At the PET-MAD-S 1.6+D3(BJ) (machine-learned potential) level, SrY2Se2S2 (space group P2) (2/2 superlattice) shows an incompressibility of 46 GPa.
At the PET-OMat-S (machine-learned potential) level, MgNd2CoCd (space group P4/mmm) shows an incompressibility of 44 GPa.
At the PET-OMat-S (machine-learned potential) level, TaCoIr (space group Pmma) (2/2 superlattice) shows an incompressibility of 258 GPa.
At the PET-OMAD-S (machine-learned potential) level, Mg2SiAl2 (space group P2/m) shows an incompressibility of 61 GPa.
At the MACE-MPA-0 (machine-learned potential) level, V5Cr (space group Cmmm) shows an incompressibility of 208 GPa.
According to DFT (r2SCAN), ordered Al0.5In0.5Se (space group P4/mmm) (1/1 superlattice) has an incompressibility of 62 GPa.
At the EAM (force field) level, ZrTiAl6 (space group P4/nmm) (2 + 2 superlattice) shows an incompressibility of 64 GPa.
According to hybrid DFT (HSE06), ordered Sn0.5Ge0.5O2 (space group P-42_1m) (2/2 superlattice) has an incompressibility of 226 GPa.
According to MACE-MPA-0 (machine-learned potential), wurtzite germanium carbide (space group P6_3mc) has an incompressibility of 177 GPa.
According to PET-OMAD-S (machine-learned potential), AlGaSnBi2 (space group P4/nmm) (1 + 1 superlattice) has an incompressibility of 50 GPa.
At the DFT (PBEsol) level, BaSiGe (space group P2/c) (2/2 superlattice) shows an incompressibility of 51 GPa.
At the DFT (LDA) level, Ta2MoFe (space group P4/mmm) shows an incompressibility of 255 GPa.
According to DFT (PBEsol), ScIr2Ge (space group I4/mmm) has an incompressibility of 217 GPa.
According to PET-OMat-S (machine-learned potential), Zr4Co4NiPd (space group Pmmm) (1/1 superlattice) has an incompressibility of 153 GPa.
At the PET-OMAD-S (machine-learned potential) level, ordered YSi1.5Ge1.5 (space group Amm2) (1/1 superlattice) shows an incompressibility of 86 GPa.
At the PET-OMat-S (machine-learned potential) level, Au2In3 (space group P-3m1) shows an incompressibility of 50 GPa.
According to hybrid DFT (HSE06), TiRhCu4 (space group F-43m) has an incompressibility of 167 GPa.
According to SevenNet-l3i5 (machine-learned potential), ScRuGa (space group Imma) has an incompressibility of 130 GPa.
According to PET-OMat-S (machine-learned potential), Ti2In (space group Cmcm) has an incompressibility of 100 GPa.
At the PET-MAD-S 1.6+D3(BJ) (machine-learned potential) level, RbZnP (space group P6_3/mmc) shows an incompressibility of 43 GPa.
At the MACE-MPA-0 (machine-learned potential) level, Cu2AlGaO4 (space group P-6m2) (2 + 2 superlattice) shows an incompressibility of 151 GPa.
At the DFT (PBEsol) level, MnCoZn2 (space group P4/mmm) shows an incompressibility of 144 GPa.
According to DFT (LDA), ordered Ba0.5Sr0.5O (space group P-6m2) (1/1 superlattice) has an incompressibility of 92 GPa.
According to PET-OMat-S (machine-learned potential), ZrTiTaVN2 (space group Pmm2) (1/1 superlattice) has an incompressibility of 204 GPa.